Simulation summary

Task: estimate the HSE06 result for ordered NaAl0.25Ga0.75O2 (P1, triclinic) (with the lattice vectors of Cu4AlGa3O8).
Answer: theoretical min. direct gap 5.418 eV

Q: What does GW (G₀W₀@HSE06) give for krypton (Fm-3m, cubic)?
A: The theoretical min. direct gap is 11.79 eV and the 50th-percentile optical transition energy is 17.46 eV.
In experiments on Kr (solid, Fm-3m), the band gap is 11.7 eV (from Wannier series limit, n=2 and 3 lines, optical exciton series).

Task: estimate the DSH result for C4Br4S3 (P-1, triclinic) (+1.5% (010) biaxial strain, out-of-plane dimension fixed).
Answer: theoretical min. direct gap 4.212 eV

Q: What does HSE06+D3(BJ) give for titanium(IV) sulfide (R-3m, rhombohedral) (P = 2 GPa)?
A: The theoretical min. direct gap is 1.177 eV.

Q: What does HSE06 give for ordered Rb0.5K0.5ClF6 (R-3, rhombohedral) ((11-20) plane strained biaxially by +2%)?
A: The theoretical min. direct gap is 4.659 eV.

Q: What does HSE06+D3 give for C7H3ClN2O2 (P-1, triclinic)?
A: The theoretical min. direct gap is 3.935 eV.

Q: What does HSE06 give for PdAl2F8 (C2/m) (remark: doubtful: a missing or small moment may come from starting with too little spin, or none)?
A: The theoretical min. direct gap is 2.253 eV.

Q: What does r²SCAN+D4 give for Sb2Se2Te (R-3m, rhombohedral) (uniaxial strain ∥ [0001]: +2%)?
A: The theoretical min. direct gap is 0.711 eV.